Calculated properties

rhombohedral KNa2AcBr6 (R3, #146)
functional: r²SCAN+rVV10
E_form: -2.01 eV/atom